DFT results

## (100) TiO2/ZrO2 SL (anatase), 1 and 1 cation planes in turn, stress-free, space group P21/m, the ideal anatase cell's axes, single domain at 0 K and fixed strain
DFT (PBEsol) results
remark: the same calculation in r2SCAN+rVV10 missed its lab check
εr (E ⊥ layers, between ±1 MV/cm): 22.3
polarization change ΔP⊥ under 1 MV/cm applied normal to the layers: 1.88 μC cm⁻²
dielectric energy density under a field of 1 MV/cm applied normal to the layers: 0.94 J/cm³

## layered Ruddlesden-Popper perovskite Ba2HfO4, (001) thin film, -2% in-plane biaxial strain, I4/mmm, ideal Ruddlesden-Popper setting with a ≤ b
DFT-LDA results
remark: the same calculation in r2SCAN+rVV10 missed its lab check; r2SCAN+rVV10 missed a lab check of how strain shifts anatase's soft mode
frequency of the soft mode polarized along a: 115 cm^-1
soft-mode frequency ωs in the b direction: 115 cm^-1
soft-mode frequency along the c axis: 144 cm^-1
relative contribution of the soft mode to the lattice dielectric constant along a: 0.37
soft-mode fraction of the ionic dielectric tensor component ε_ion,bb: 0.37
relative weight of the soft mode in the phonon part of the permittivity (E ∥ c): 0.34